1. BaCl₂ (barium dichloride) (space group No. 136), (310) surface: r²SCAN+rVV10 (remark: perhaps lowered by a distortion) surface energy γ 0.32 J/m^2
2. CuZnVO4 (space group I212121): r²SCAN+U+rVV10 B_0 123 GPa
3. Ta4MnFe (space group P4/mmm): DFT (r2SCAN) net magnetization 0.12 μB/atom
4. Na₄CdO₃ (space group No. 44): DD-RSH-CAM with spin-orbit coupling theoretical energy by which the lowest direct gap exceeds the band gap with the DD-RSH-CAM functional 0.00 eV
5. Fe₂PdS₄ (space group No. 12): r²SCAN+rVV10 ΔE_f -0.42 eV/atom
6. NbVMn₆ (space group No. 123), (112) surface: DFT (r2SCAN) surface energy γ 1.73 J/m^2
7. GeN (space group R-3m): DFT (r2SCAN) mass density 5.33 g/cm^3, E_coh 4.25 eV/atom
8. ScAs₃Se₆ (space group No. 2): r²SCAN+rVV10 cell volume per atom 24.4 A^3/atom
9. MoMn5C2 (space group Cmmm): DFT (r2SCAN) theoretical band gap E_g 0.00 eV
10. Ru₂InSb₅ (space group No. 123): r²SCAN+rVV10 (remark: the magnetic order is undecided) largest site-resolved magnetic moment 0.72 Bohr magnetons, saturation magnetization 0.00 T, absolute DOS spin polarization at E_F 0.00 %, energy gain of the FM state over the most stable alternative spin configuration -3 meV per magnetic atom
11. Ag₃ZnO₂ (space group No. 25): DFT (r2SCAN) mass density 7.99 g/cm^3, energy relative to competing phases 58 meV per atom, E_coh 3.20 eV/atom, D(E_F) 0.22 per eV per atom
12. pyrite-type ruthenium oxide, non-spin-polarized: DFT (r2SCAN) ΔE_f -1.12 eV/atom; vs observed: RuO2 (P42/mnm): formation enthalpy -305 kJ/mol
13. rhombohedral perovskite LaCuO₃: r²SCAN+U maximum altermagnetic spin splitting 0.17 eV, average AM spin splitting 0.031 eV, energy of the lowest non-altermagnetic order relative to the lowest altermagnetic order 130.0 meV per magnetic atom
14. Fe₂₁Al₉O₄₀ (space group No. 5): r²SCAN+U cell volume per atom 10.3 A^3/atom
15. CrZrO₄ (space group No. 109): hybrid DFT (HSE06) theoretical band gap E_g 1.44 eV
16. HfTi7 (space group Im-3m), u: 4.6, double counting: fixed, bands: pbesol, kelvin: 600: PBEsol+DMFT at 600 K with U = 4.6 eV and a fixed double counting magnetic-ion share of the DMFT DOS at the gap edge where that share is smaller (0 if gapless or if a wide band sets the gap) 0.00 %